First-principles data

According to HSE06 ΔSCF on r²SCAN geometries, Mg on the Zn site paired with Si on the Ga site in indium gallium zinc oxide (InGaZnO₄) (P2/m, No. 10) (Ga and Zn ordered in rows, charge +1, atom: Si with 4 O at 1.63 to 1.68 Å, part of the defect) (remark: such values missed their lab check; the frozen core may make Si's shifts 10 to 20% too large) has a Si 2p binding energy minus that of silicon substituting for gallium in charge state +1 of -0.01 eV.